Simulation summary

| Compound | Case | Method | Result |
|---|---|---|---|
| reactant complex of the gas-phase ligand exchange SiH2Cl2 + Si(CH3)3(N(CH3)2) → SiHCl2N(CH3)2 + SiH(CH3)3 | singlet | ωB97X-D3(BJ) | r(Si–H) of the scissile bond 1.47 Å; Mayer bond index of the Si-H bond that the reaction cleaves 0.93; r(Si–N) of the scissile bond 1.80 Å; Mayer bond index of the Si-N bond that the reaction cleaves 0.84; d(Si–N) for the bond formed by the reaction 2.32 Å; Mayer bond index of the Si-N bond that the reaction creates 0.34 |
| second transition state in the aqueous cleavage of the Si-H bond of Si-H on the dimer of a nine-atom cage cut from Si(100) and capped with H (a cluster model of silicon) by water (helped by NH3) | 3 further explicit waters, etchant at 1 mol/L, associative path; at this point: Si-H breaks and 2 H transfers | B3LYP-D4/C-PCM | distance between the central Si and the leaving H 2.306 Å; abs(ν$_{imag}$) 772 cm^-1 |
| the gas-phase ligand exchange RhCl3 + SiH(CH3)3 → RhHCl2 + SiCl(CH3)3 | - | ωB97X-D3(BJ) | reacting Si-H bond distance in reactant 2 1.49 Å; Mayer bond order of the reacting Si-H bond in the second reactant 0.94; Hirshfeld partial charge on the Si atom of the second reactant 0.36 e |
| intermediate in the aqueous oxidation of the Si-H bond of SiH2(GeH3)-H (a cluster model of SiGe) by ClO⁻ | 3 further explicit waters, etchant at 1 mol/L, multistep oxidation; at this point: adduct | B3LYP-D4/C-PCM | distance between the central Si and the leaving H 1.533 Å; length of the new Si-O bond 2.179 Å; new bond–leaving group bond angle 177 degrees |